DFT results

Within SevenNet-0 (machine-learned potential), Cu2Fe5Pd (Imm2) (remark: without LO-TO splitting) is found to have a highest optical phonon frequency at Γ of 307 cm^-1.
PbGeTeO6 (P-6c2) was studied in SevenNet-l3i5 (machine-learned potential) (remark: without LO-TO splitting), where its highest optical phonon frequency at Γ equals 675 cm^-1.
CoPtNi4 (Pm) was studied in PET-OMat-S (machine-learned potential) (remark: without LO-TO splitting), where its highest optical phonon frequency at Γ equals 282 cm^-1.
Ge2 Pt1 S1 Se2 (P3m1, #156) was studied in GGA-PBEsol (remark: without LO-TO splitting), where its highest optical phonon frequency at Γ equals 244 cm^-1.
Within r²SCAN, FePd3Ni4 (I4/mmm) (remark: without LO-TO splitting) is found to have a highest optical phonon frequency at Γ of 263 cm^-1.
Cd2 F6 Sr1 (C2/m, #12) was studied in SevenNet-0 (machine-learned potential) (remark: without LO-TO splitting), where its highest optical phonon frequency at Γ equals 398 cm^-1.
Within B3LYP, LiScO2 (R-3m) (remark: without LO-TO splitting) is found to have a highest optical phonon frequency at Γ of 813 cm^-1.
Within GGA-PBEsol, Ca1 Se3 Sn2 (P-3m1, #164) (remark: without LO-TO splitting) is found to have a highest optical phonon frequency at Γ of 207 cm^-1.